Calculated properties

[harmonic transition-state theory on optB88-vdW//rev-vdW-DF2] reaction Al(CH3)3* → Al(CH3)2* + CH3* on Al-terminated RuAl(100) precovered with 1.9 tmm per nm², 1.07 nm² cell, tmm: trimethylenemethane (remark: the same calculation in rev-vdW-DF2 missed its lab check on clean surfaces' barriers; may be too fast, as any rise to the separated fragments isn't counted): base-10 logarithm of the forward reaction rate constant in s⁻¹ at 200 °C = 1.7, base-10 logarithm of the forward reaction rate constant in s⁻¹ at 300 °C = 3.6, base-10 logarithm of the forward reaction rate constant in s⁻¹ at 400 °C = 5.0, log10 of the reactive sticking coefficient at 300 °C, neglecting site blocking by the layer = -2.8